{"formula": "tetragonal HfPdCu", "sg": "#129", "xc": "r2SCAN", "formation energy [eV per atom]": -0.5}
{"formula": "orthorhombic Mg2TeO5", "sg": "#63", "xc": "PBEsol", "electron effective mass [electron masses]": 0.43}
{"formula": "orthorhombic Bi2SiO5", "sg": "#36", "xc": "r2SCAN", "calculated band gap [eV]": 3.3}
{"formula": "hexagonal TiTaInC", "sg": "#187", "case": "keeping the TiVInC lattice", "xc": "r2SCAN", "mean distance to the nearest neighbour [Å]": 2.305, "mean distance from the Ta site to its 3 nearest neighbours [Å]": 2.164}
{"formula": "PbZnS2", "sg": "Pmn21", "case": "at 4 GPa", "xc": "r2SCAN+rVV10", "remark": "without LO-TO splitting", "highest zone-center phonon [cm⁻¹]": 362}
{"formula": "trigonal HgGaSTe", "sg": "#164", "xc": "HSE06+D3(BJ)", "formation energy [eV per atom]": -0.4}
{"formula": "rhombohedral KTlPb2Br6", "sg": "#146", "xc": "rev-vdW-DF2", "volume [Å³ per atom]": 39}
{"formula": "tetragonal AgAl4Si", "sg": "#123", "xc": "PBEsol", "volume [Å³ per atom]": 18}